crystal	symmetry	case	theory	remark	result
fragmentation of surface-bound Mo(PF3)3 into surface-bound Mo(PF3)2 and PF3 on the silicon-terminated (10-11) face of MoSi2 in its hexagonal form	-	-	rev-vdW-DF2	-	Mo-P bond length in the transition state (breaking bond) 3.46 Å; ν_imag of the transition state (magnitude, slab frozen) 49 cm-1; net adsorbate charge at the transition state from Bader analysis -0.02 e; ΔZPE‡ (forward) -0.04 eV
m-ZrO2(-111) fluorinated to 18.0 F per nm²	-	reaction Zr* + 4 F* + 4 Sn(acac)2(g) → Zr vacancy + Zr(acac)4(g) + 4 SnF(acac)(g) at a top Zr atom (originally bonded to 6 F; already out on the surface, 6.4 Å from its lattice site), restructured surface, 1.33 nm² supercell	ωB97M-V//r²SCAN+rVV10	r2SCAN+rVV10 missed its lab check on which materials etch; the surface has many rebuilt forms, and lower ones may exist; the surface is metastable, as it has a lower form	ΔE_rxn per atom removed (overall reaction) 1.68 eV
Si (Fd-3m) with S on 0.781% of the Si sites (3.9×10²⁰ cm⁻³)	-	periodic array of neutral dopants, at the undoped r2SCAN lattice, no spin-orbit coupling	TASK on r²SCAN geometries	not checked against measurements; its carriers are neither clearly free nor bound; the conduction band edge is ill-defined	ΔEC on doping, lowest sublevel of the split edge -0.224 eV; spectral weight of the lowest level formed by splitting of the conduction band edge Ec 45 %; E(2nd-lowest split CBM level, doped) − E_CBM(undoped) 0.027 eV; spectral weight of the second-lowest sublevel of the split CBM 26 %; doping-induced shift of the third-lowest sublevel of the split conduction band edge 0.208 eV; spectral weight of the third-lowest level into which the conduction band edge splits 27 %
wz-AlN:Mg,Zr with 8.33% Mg and 8.33% Zr as percentages of all cation sites	-	(0001) film under +1% biaxial strain, one quasirandom Al40Mg4Zr4N48 supercell, lowest of the unconstrained polarization-reversal paths found, 48 f.u. reversed	GGA-PBEsol	not checked against measurements	transition-state energy for polarization switching, relative to the initial polar state 73.0 meV per formula unit
BN	F-43m, No. 216	point defect Cr_B, charge -2, spin 5/2, about Td symmetry, nucleus: B with 4 N at 1.55 to 1.57 Å, 3.61 Å from the atom with the most spin, mean of 6 alike	HSE06 hybrid DFT	-	¹¹B quadrupolar coupling constant CQ -0.26 MHz; EFG asymmetry parameter η 0.63; Voronoi spin population of the atom 0.004 electrons; spin-up minus spin-down p occupation in the atom's PAW sphere 0.001 electrons
amorphous multicomponent oxide with In, Ga and Zn cations in a mole ratio of 2:1:1	-	O atom (bonded to 3 In and 1 Ga; 2.89 Å from the defect) at interstitial H (charge -1; as a hydroxyl; nearest metals Ga at 2.2 Å, Zn at 2.3 Å, In at 2.4 Å, In at 3.0 Å and In at 3.0 Å)	HSE06 on r²SCAN geometries	such values missed their lab check; a learned potential made the glass; it may ionize in a larger cell; metals trap two of the electrons, and in HSE06 such forms are almost never as stable as charge +1	¹⁷O quadrupole coupling constant (C_Q) -2.03 MHz
Si	-	point defect Se_Si, uncharged defects, concentration 1×10^20 cm^-3	PBEsol (partly with r²SCAN force constants) + T-matrix and Boltzmann transport	the same calculation in r2SCAN missed its lab check; rough, as its electronic state depends on the k-points; the force constants are rough; sensitive to a small gap between the defect's levels	drop in κ_lat at T = 300 K 56 %; increase in thermal resistivity at 300 K 9.6 m K/kW
aqueous reaction of the OH⁻ ion with Hf(OH)3-NHHf(OH)3 (a model cluster for the oxidised surface of hafnium nitride) that breaks the Hf–N bond	-	explicit solvation by 3 extra waters, 1 molar etchant, hydrolytic mechanism	r²SCAN-D4/SMD//B3LYP-D4	this method missed its lab check; the metal has fewer neighbors than in many solids, so may react far more easily than its film; the metal may hold too few waters; ωB97M-V's barriers on metals are below measured ones; forms with a further bridge, which can be much lower, were left out	effective activation Gibbs energy at 25 °C (maximum rise above the lowest preceding minimum, reactants included) 51.7 kJ mol⁻¹; log₁₀(k_TST/s⁻¹) per bond (25 °C, [etchant] = 1 M) 3.7
amorphous SiO2 of ordinary density, built by bond switching	-	reaction Si-O + H2 → Si-H + H-O of one molecule with one Si-O bond, at one 1.64 Å bond picked for a low transition state, with the attacked Si bonded to 4 O, and the leaving O to 2 Si at an angle of 129° to the bond	transition-state theory on r²SCAN+rVV10	not checked against measurements; the glass is a bond-switching model; may be several orders of magnitude too high; no tunnelling or back reaction	log₁₀ of the elementary-step rate constant in s⁻¹ once the molecule has reached the bond, at 25 °C -24.4; reaction rate per bond at 25 °C in equilibrium with a gas reservoir at 1 bar (log10 of the value in s⁻¹) -28.0
amorphous multicomponent oxide with In, Ga and Zn cations in a mole ratio of 4:1:1	-	O atom (bonded to 3 In; 2.88 Å from the defect) at interstitial H (charge +1; as a hydroxyl; nearest metals In at 2.5 Å, Zn at 2.5 Å, In at 2.6 Å, In at 2.8 Å and In at 3.0 Å)	LAK on r²SCAN geometries	such values missed their lab check; a learned potential made the glass	¹⁷O quadrupole coupling constant (C_Q) 5.11 MHz
Cu3Al	Pmmn	interstitial C next to a vacancy of Cu, vacancy on the 2b Cu site, with the a axis shorter than b	PBEsol + defect scattering theory	not checked against measurements	orientationally averaged specific residual resistivity (dilute limit) 12.2 μΩ cm per at.%
polar Pca2₁ phase of HfO2 with 6.25 cat.% Si and 6.25 cat.% Sn	-	fully relaxed at zero stress, one Hf28Si2Sn2O64 special quasirandom structure, uniform switching path that exchanges the polar and spacer layers	r²SCAN+rVV10	this method missed its lab check; the polar phase is strongly distorted; real films switch at far lower fields	intrinsic Ec from the steepest slope of the path (forward) 6.6 MV/cm; theoretical intrinsic coercivity from the steepest slope of the polarization-reversal path, backward 6.8 MV/cm
Sc replacing Cu at the Σ5 [001](210) symmetrical tilt boundary of fcc Cu	-	0.14 nm² of GB area per Sc atom, stretched perpendicular to the GB plane at 0 K, in-plane lattice parameters fixed, bicrystal of 30 sites, 3.6 Å minimum width, GBs 12 Å apart, strain measured from the undoped bicrystal length, tension taken as positive	GGA-PBEsol	-	normal stress at 18% strain 13.0 GPa; normal stress at 18.75% strain 13.0 GPa; normal stress at 19.5% strain 11.2 GPa
amorphous In-Ga-Zn oxide (In:Ga:Zn = 5:1:6)	-	H atom (neighbours Zn at 1.81 Å (which has 3 O), In at 1.93 Å (5 O); nearest O at 2.76 and 2.79 Å) at an O vacancy holding one H (charge +1; as H on metal; the missing O was bonded to 2 In and 2 Zn; nearest metals Zn at 1.7 Å, In at 2.0 Å, In at 2.6 Å, Zn at 2.8 Å and Zn at 3.0 Å)	HSE06 on r²SCAN geometries	such values missed their lab check, which had only other elements; a learned potential made the glass	²H NMR quadrupolar coupling parameter C_Q 0.060 MHz; EFG asymmetry parameter η 0.22
reaction Ru(CH2CHCH2)2(cod)* → Ru(cyclo[CCH2CH2CHCHCH2CH2CH])(CH2CHCH2)2* + H* on Ru(0001) precovered with 10.1 H per nm²	-	1.59 nm² cell, cod: 1,5-cyclooctadiene	harmonic transition-state theory on RPBE//rev-vdW-DF2	the search may have missed a lower arrangement of the layer; any barrier to entering the layer is left out; may be too fast, as any rise to the separated fragments isn't counted	log10 of the unblocked reaction probability per gas-surface encounter at 300 °C (no blocking by the layer) -24.5
interstitial F at the coincidence interface of Al3Sc(111) with Si-terminated 3C-SiC(111)	-	interfacial solute density of one atom per 1.16 nm², 4:13 surface cells in coincidence at 13.9°, SiC side strained by 4.1% and 4.1%	RPBE	not checked against measurements; an idealized interface, with no sites tried inside the SiC	interstitial segregation energy from bulk Al3Sc at the lowest-energy segregation site (negative if exothermic) -0.92 eV